Calculations on a (11-20)-oriented AlBaPdZn surface (#160) (10.9 Å thick layer) with r²SCAN yield a density of states N(E) averaged over approximately EF ± 0.2 eV of 0.624 states/eV per atom.
Calculations on a (10-10)-oriented PtSi2Y3Zn3 surface (#189) (11.7 Å thick layer) with HSE06 yield a density of states N(E) averaged over approximately EF ± 0.2 eV of 0.330 states/eV per atom.
With GGA-PBEsol, we obtain for Al6Ge5 (#167) a unit-cell parameter a of 11.43 Å and a c-axis length of 11.64 Å.
With MACE-MPA-0 (machine-learned potential), we obtain for Co2Fe2Mn3 (#166) a Hill shear modulus of 81.79 GPa, a Young's modulus E in the Hill approximation of 205.5 GPa, an elastic constant C11 of 296.1 GPa, an elastic constant C12 of 97.00 GPa, an elastic constant C13 of 50.71 GPa and an elastic constant C33 of 281.2 GPa.